DFT results

When the P-Al pair (P_C–Al_Si) in 4H-SiC (4H polytype, charge 0, on the C site with 4 Si at 1.89 Å and the Si site with 4 C at 1.88 to 1.89 Å, atom: Al with 3 C at 1.94 Å and 1 P at 2.23 Å, part of the defect) is calculated with r2SCAN, the ground-state q_Bader(Al) is 2.29 e.
We ran ωB97X-D3(BJ) on gaseous YCp2(SiH3) (name: bis(cyclopentadienyl)(silyl)yttrium) and found that its zero-point energy E_ZP is 5.234 eV.
We ran PBEsol ΔSCF on r²SCAN+rVV10 geometries on a C atom (in C12H9Co2O6; bonded to C and 2 Co, and to 2 Ru of the surface) of reacted dicobalt hexacarbonyl tert-butylacetylene (split into C12H9Co2O6 (on O and Ru) and H (on Ru)) on Ru(0001)-(2×2) with 0.25 ML of O in hcp sites (surface concentration Γ = 0.57 nm⁻²) (remark: not checked against measurements; other products may be lower) and found that its core-level C 1s binding-energy shift (relative to C bonded to H, C and 2 Co in gaseous CCTBA, after adding the adsorbate-free surface's work function) is -0.88 eV.
When polar orthorhombic (Pca21) ZrO2 with Sc on 6.25% of the cation sites, compensating vacancies on 1.56% of the O sites and uncompensated vacancies on 3.12% of the O sites (stress-free, one quasi-random Zr30Sc2O61 cell, uniform polarization reversal through the tetragonal structure) is calculated with HSE06 on r²SCAN+rVV10 geometries, the calculated E_gap (at the transition state) is 1.99 eV.
We ran r²SCAN-D4/SMD//B3LYP-D4 on the aqueous cleavage of the Ti-N bond of Ti(NH2)3-NHTi(NH2)3 (a cluster model of a nitrogen-rich nitride of Ti) by HF2⁻ (3 further explicit waters, etchant at 1 mol/L, an alternative to the lowest path found, a path on which the metal first binds the new group) (remark: this method missed its lab check; the metal has fewer neighbors than in many solids, so may react far more easily than its film; the metal may hold too few waters; ωB97M-V's barriers on metals are below measured ones; forms with a further bridge, which can be much lower, were left out) and found that its free energy of activation ΔG_act (25 °C, max. rise from reactants or any prior minimum) is 44.0 kJ/mol.
When an ordered monolayer of the carboxylic acid C7H6O2 (R-COOH → RCOO* + ½ H2, R = phenyl) on (0001) face of bare rhenium (packing density 3.81 molecules/nm², 2 per supercell) is calculated with rev-vdW-DF2 (remark: not checked against measurements; a ring has leant over, and binds through its carbons), the SAM formation energy per molecule vs the unfunctionalized surface and gas-phase precursor (negative if exothermic) is -1.97 eV and the reaction energy per unit area relative to the uncoated surface and gas-phase molecules (negative = favorable) is -7.5 eV/nm².
When an N vacancy with added F near the interface of h-BN on monolayer MoS2 (1.8 Å into the h-BN from interface 1) is calculated with HSE06+D3(BJ) (remark: one site in one model; a metastable level; includes a wider rearrangement of the stack; its depth differs with its charge; this method missed its lab check), the trap energy above the valence band of 1L MoS2, +1/0 transition is 0.73 eV.
When wurtzite GaN with Zn on 37.5% of the cation sites and W on 12.5% of the cation sites (stress-free, one quasi-random Ga24Zn18W6N48 cell, lowest unconstrained path found for polarization reversal in 48 formula units) is calculated with r²SCAN+rVV10 (remark: not checked against measurements; a structure has almost no gap, so the k-mesh may be too coarse), the barrier height for polarization switching is 72.0 meV per formula unit.
When a zero-bias junction of FE Hf0.5Zr0.5O2(001) (Pca2_1) with Ta-terminated TaN(111) on both sides (8 cation planes thick, ordered alloy, rock-salt TaN strained to fit the film, abrupt single-domain model, polarization counted from cubic fluorite, with 1/2 O removed and 1/2 N added for each outermost cation at its top interface, polarized away from the top interface) is calculated with PBEsol with a finer k-mesh on r²SCAN+rVV10 geometries (remark: the same calculation in HSE06 missed its lab check; an electrode reconstructed), the electron barrier height for polarization directed away from the interface is 1.15 eV, the Φ_n (P pointing toward the interface) is 1.58 eV, the hole barrier height for polarization directed away from the interface is 2.90 eV and the φ_Bp at the interface where P points from the film into the electrode is 2.47 eV.
We ran ωB97M(2) with measured sublimation enthalpies on the reaction 1/2 [Cu(Me-amd)]2(g) + HCOOH(g) → Cu(s) + HMe-amd(g) + CO2(g) + 1/2 H2(g) (HMe-amd: N,N'-dimethylacetamidine, Me-amd: N,N'-dimethylacetamidinate) (remark: the same calculation in ωB97M-V missed its lab check) and found that its ΔH_298K for the reaction is -0.43 eV.
When an O atom (bonded to 1 In, 1 Ga and 1 Zn at 1.82 to 2.10 Å) in amorphous In-Ga-Zn-O (In:Ga:Zn = 5:1:6) (no defects, quench #6) is calculated with r²SCAN with semicore states (remark: such values missed their lab check; a learned potential made the glass), the C_Q (e²qQ/h) of ¹⁷O is 5.32 MHz.
When an O atom (bonded to 1 Ga and 2 Zn; 2.94 Å from the defect) at interstitial H (charge -1; as a hydroxyl; nearest metals Zn at 2.4 Å, Ga at 2.4 Å, Zn at 2.5 Å, Zn at 2.6 Å and Ga at 2.6 Å) in amorphous In-Ga-Zn oxide (In:Ga:Zn = 1:3:6) is calculated with LAK on r²SCAN geometries (remark: such values missed their lab check; a learned potential made the glass; metals trap two of the electrons, and in HSE06 such forms are almost never as stable as charge +1; includes a lasting rearrangement of the glass), the C_Q (e²qQ/h) of ¹⁷O is 4.29 MHz.
When CH2NH* → CH2* + NH* on the Al/Cu-terminated θ-CuAl2(101) surface is calculated with RPBE//rev-vdW-DF2 (remark: not checked against measurements), the reaction energy at infinite separation of the adsorbed species is -0.33 eV.
When the Al-Al pair (Al_C–Al_C) in diamond (C) (charge +1, spin 1/2, about Cs symmetry, nucleus: C with 3 C at 1.50 to 1.53 Å and 1 Al at 1.86 Å, 2.8 Å from the atom with the most spin, mean of 2 alike) is calculated with PBEsol on HSE06 geometries, the isotropic ¹³C hyperfine coupling constant is 10.8 MHz, the axial component b of the carbon-13 hyperfine tensor (A∥ = a + 2b) is 7.57 MHz and the integrated spin magnetization in the atom's Voronoi volume is 0.062 electrons.
We ran rev-vdW-DF2 on W-site Ni paired with a neighbouring Se vacancy in free-standing ML 2H-WSe2 (remark: such values missed their lab check) and found that its E(-/2-) - E_VBM is 2.10 eV, its E_CBM - E(-/2-) is -0.50 eV and its (-1/-2) charge transition level relative to the vacuum level is -3.21 eV.
We ran HSE06 on the Hf-Hf pair (Hf_Y–Hf_Y) in cubic Y2O3 (charge -1, spin 1/2, on the Y site with 6 O at a mean 2.28 Å and the Y site with 6 O at a mean 2.28 Å, about C1 symmetry, nucleus: O with 4 Y at 2.23 to 2.34 Å, 2.27 Å from the atom with the most spin) and found that its atomic p spin population ρ_p (PAW sphere) is 0.011 electrons.